[r²SCAN] PbSi9O20 (I-4), V_{O} (q = 0) defect: vacancy-induced change in total magnetic moment = 0.00 μ_B
[r2SCANh] NiHf(BO3)2 (R-3), V_{O} (q = 0) defect: vacancy-induced change in total magnetic moment = 0.00 μ_B
[r2SCAN+rVV10] Ba2PbTiO6 (Fm-3m), V_{O} (q = 0) defect: vacancy-induced change in total magnetic moment = 0.00 μ_B
[r²SCAN] HfTi5N5 (C2/m), V_{N} (q = 0) defect: vacancy-induced change in total magnetic moment = 0.28 μ_B
[r²SCAN] Ag6BiO8(CO3) (Cc), V_{O} (q = 0) defect: vacancy-induced change in total magnetic moment = -1.77 μ_B
[r²SCAN] Ni2PtGa (I-4m2), V_{Ga} (q = 0) defect: vacancy-induced change in total magnetic moment = 2.1 μ_B
[r²SCAN] Li25Zr12CN23 (P1), V_{N} (q = 0) defect: vacancy-induced change in total magnetic moment = 0.00 μ_B
[r²SCAN] CuW2N3 (P-6m2), neutral N vacancy: vacancy-induced change in total magnetic moment = 0.00 μ_B
[r²SCAN] MnRhAl2 (I4/mmm), V_{Mn} (q = 0) defect: vacancy-induced change in total magnetic moment = 3.61 μ_B
[r²SCAN] NaSr5Mn6O18 (P6_3/mcm), V_{O} (q = 0) defect: vacancy-induced change in total magnetic moment = 0.00 μ_B
[r²SCAN] Cd2ScTaO6 (P2_1/c), V_{O} (q = 0) defect: vacancy-induced change in total magnetic moment = 0.00 μ_B
[r2SCAN+rVV10] TlAgSe2 (Pna2_1), V_{Ag} (q = 0) defect: vacancy-induced change in total magnetic moment = 0.00 μ_B